Simulation summary

monoclinic (P21/c) Hf0.5Zr0.5O2 with Ge on 6.25% of the cation sites, clamped to the polar phase's (001) plane at -3% biaxial strain, in its own lowest orientation, one quasi-random Hf15Zr15Ge2O64 cell; PBEsol (remark: not checked against measurements); energy relative to the polar Pca21 film -58.2 meV per formula unit
antipolar orthorhombic (Pbca) ZrO2 with Gd on 6.25% of the cation sites and compensating vacancies on 1.56% of the O sites, clamped to the polar phase's (111) plane at -2% biaxial strain, in its own lowest orientation, one quasi-random Zr30Gd2O63 cell; PBEsol (remark: not checked against measurements; the polar phase is strongly distorted); energy relative to the polar Pca21 film -0.7 meV per formula unit
monoclinic (P21/c) ZrO2 with Y on 6.25% of the cation sites and compensating vacancies on 1.56% of the O sites, clamped to the polar phase's (001) plane at -1% biaxial strain, in its own lowest orientation, one quasi-random Zr30Y2O63 cell; PBEsol (remark: not checked against measurements); energy relative to the polar Pca21 film -30.3 meV per formula unit
Al-doped polar orthorhombic ZrO₂ (Pca2₁) with Al on 6.25% of cation sites and charge-compensating vacancies on 1.56% of O sites, clamped to the polar phase's (111) plane at 0% biaxial strain, in its own lowest orientation, one quasi-random Zr30Al2O63 cell; r²SCAN+rVV10 (remark: not checked against measurements); energy relative to the polar Pca21 film 0.0 meV per formula unit
Sc-doped antipolar orthorhombic Pbca Hf₀.₅Zr₀.₅O₂ with 6.25% Sc on the cation sites and 1.56% charge-compensating O vacancies on the O sites, clamped to the polar phase's (001) plane at +3% biaxial strain, in its own lowest orientation, one quasi-random Hf15Zr15Sc2O63 cell; r2SCAN (remark: not checked against measurements); energy relative to the polar Pca21 film -20.3 meV per formula unit
Ba-substituted m-phase HfO₂ (P21/c) with a Ba cation fraction of 3.12% and a compensating O-vacancy fraction of 1.56%, clamped to the polar phase's (111) plane at +1% biaxial strain, in its own lowest orientation, one quasi-random Hf31BaO63 cell; LDA (remark: not checked against measurements); energy relative to the polar Pca21 film 25.4 meV per formula unit
Sr-doped polar orthorhombic ZrO₂ (Pca2₁) with Sr on 3.12% of cation sites and charge-compensating vacancies on 1.56% of O sites, clamped to the polar phase's (001) plane at +1% biaxial strain, in its own lowest orientation, one quasi-random Zr31SrO63 cell; r²SCAN+rVV10 (remark: not checked against measurements); energy relative to the polar Pca21 film -5.4 meV per formula unit
ZrO₂ in the antipolar Pbca structure with a cation-site Ce doping level of 6.25%, clamped to the polar phase's (001) plane at +1% biaxial strain, in its own lowest orientation, one quasi-random Zr30Ce2O64 cell; LDA (remark: not checked against measurements); energy relative to the polar Pca21 film -11.5 meV per formula unit
Ca-substituted m-phase Hf₀.₅Zr₀.₅O₂ (P21/c) with a Ca cation fraction of 3.12% and a compensating O-vacancy fraction of 1.56%, clamped to the polar phase's (001) plane at +1% biaxial strain, in its own lowest orientation, one quasi-random Zr16Hf15CaO63 cell; LDA (remark: not checked against measurements); energy relative to the polar Pca21 film -37.9 meV per formula unit
Y-doped antipolar orthorhombic Pbca Hf₀.₅Zr₀.₅O₂ with 6.25% Y on the cation sites and 1.56% charge-compensating O vacancies on the O sites, clamped to the polar phase's (001) plane at -3% biaxial strain, in its own lowest orientation, one quasi-random Hf15Zr15Y2O63 cell; r2SCAN (remark: not checked against measurements); energy relative to the polar Pca21 film -80.1 meV per formula unit
tetragonal (P42/nmc) HfO2 with Al on 6.25% of the cation sites and compensating vacancies on 1.56% of the O sites, clamped to the polar phase's (111) plane at +1% biaxial strain, in its own lowest orientation, one quasi-random Hf30Al2O63 cell; r2SCAN (remark: the same calculation in r2SCAN+rVV10 missed its lab check; the tetragonal cell is distorted, and is tetragonal only on average); energy relative to the polar Pca21 film 25.2 meV per formula unit
La-doped polar orthorhombic Hf₀.₅Zr₀.₅O₂ (Pca2₁) with La on 6.25% of cation sites and charge-compensating vacancies on 1.56% of O sites, clamped to the polar phase's (111) plane at +1% biaxial strain, in its own lowest orientation, one quasi-random Hf15Zr15La2O63 cell; r²SCAN+rVV10 (remark: not checked against measurements); energy relative to the polar Pca21 film 0.0 meV per formula unit